{"formula": "AgNZn", "sg": "No. 194", "xc": "PBE+D3(BJ)", "DOS within ~0.2 eV of E_F [states/eV per atom]": 0.114}
{"formula": "TiNb2S4Se2", "sg": "P-3m1", "xc": "PBE+D3(BJ)", "DOS within ~0.2 eV of E_F [states/eV per atom]": 0.490}
{"formula": "Li2PbSn", "sg": "No. 123", "case": "uniaxial [110] strain of +3%, laterally clamped", "xc": "rVV10", "remark": "doubtful: the k-mesh, or the interpolation on it, may be too coarse", "DOS within ~0.2 eV of E_F [states/eV per atom]": 0.402, "mean Fermi velocity ⟨v_F⟩ [10⁵ m/s]": 9.783}
{"formula": "Se", "sg": "C2/m", "case": "at 6 GPa", "xc": "PBE", "remark": "doubtful: the k-mesh, or the interpolation on it, may be too coarse", "DOS within ~0.2 eV of E_F [states/eV per atom]": 0.096}
{"formula": "AlTaS2Se2", "sg": "Pm", "xc": "PBE+D3(BJ)", "DOS within ~0.2 eV of E_F [states/eV per atom]": 0.192}
{"formula": "simple cubic Bi", "sg": "Pm-3m", "xc": "LDA+SOC", "DOS within ~0.2 eV of E_F [states/eV per atom]": 0.568, "mean Fermi velocity ⟨v_F⟩ [10⁵ m/s]": 12.49}
{"formula": "rocksalt lanthanum monoselenide", "case": "external pressure of 6 GPa", "xc": "MS2", "DOS within ~0.2 eV of E_F [states/eV per atom]": 0.531, "mean Fermi velocity ⟨v_F⟩ [10⁵ m/s]": 7.630}
{"formula": "CaP4Pd4Zr", "sg": "No. 12", "case": "-1% (100) biaxial strain", "xc": "r²SCAN", "DOS within ~0.2 eV of E_F [states/eV per atom]": 0.311, "strain energy [meV/atom]": 1.384, "half-trace of the in-plane stress tensor (compression negative) [GPa]": -1.313}
{"formula": "Ba2Bi", "sg": "No. 139", "xc": "PBE", "DOS within ~0.2 eV of E_F [states/eV per atom]": 0.656}
{"formula": "Fe6GaSn", "sg": "P4/mmm", "case": "at 10 GPa", "xc": "r²SCAN", "DOS within ~0.2 eV of E_F [states/eV per atom]": 0.408, "near-E_F spin polarization [%]": -3.26, "maximum site-projected spin moment [Bohr magnetons]": 2.534}
{"formula": "Al2CuNi", "sg": "No. 123", "case": "under uniaxial strain of +2% in the [001] direction", "xc": "revPBE", "DOS within ~0.2 eV of E_F [states/eV per atom]": 0.233, "mean Fermi velocity ⟨v_F⟩ [10⁵ m/s]": 9.042, "strain energy [meV/atom]": 1.195, "uniaxial stress σ (positive in tension) [GPa]": 1.405}
{"formula": "MgLa6Zn", "sg": "P4/mmm", "xc": "PBEsol", "DOS within ~0.2 eV of E_F [states/eV per atom]": 1.218}
{"formula": "HfN", "sg": "F-43m", "xc": "LDA", "DOS within ~0.2 eV of E_F [states/eV per atom]": 0.319}
{"formula": "Co3FeMnPd3", "sg": "No. 99", "xc": "PBE", "DOS within ~0.2 eV of E_F [states/eV per atom]": 0.937, "near-E_F spin polarization [%]": -64.04, "maximum site-projected spin moment [Bohr magnetons]": 3.697}
{"formula": "InPt", "sg": "Pm-3m", "xc": "PBE", "DOS within ~0.2 eV of E_F [states/eV per atom]": 0.366, "mean Fermi velocity ⟨v_F⟩ [10⁵ m/s]": 9.958}
{"formula": "elemental tantalum", "sg": "No. 229", "xc": "RPBE", "DOS within ~0.2 eV of E_F [states/eV per atom]": 1.290, "mean Fermi velocity ⟨v_F⟩ [10⁵ m/s]": 6.149}